pristine (0001) facet of α-phase Al$_{2}$O$_{3}$, surface Al atom (bonded to 3 O, and to O of the adsorbate; 0.5 Å above the adsorbate-free surface's top heavy atom) beside intact adsorbed HCHO, coverage 0.73 per nm² | HSE06 ΔSCF on r²SCAN+rVV10 geometries (remark: its calibration, in a metal, may not carry over) | binding energy E$_{b}$ of the aluminum 2p3/2 level with respect to the vacuum level of the surface without adsorbates (calibrated to one measured line) 78.43 eV
bare Al(111) surface, surface Al atom (bonded to 6 Al, and to N of the adsorbate; 0.7 Å above the adsorbate-free surface's top heavy atom) beside intact adsorbed SiMe2(NMe2)2, coverage 0.91 per nm² | RPBE ΔSCF on r²SCAN+rVV10 geometries (remark: its lab check passed, but had no case like this) | Al 2p3/2 core-level binding energy relative to E$_{F}$ (calibrated against one experimental peak) 73.15 eV | E$_{B}$(Al 2p3/2) − E$_{B}$(substrate Al 2p3/2) 0.51 eV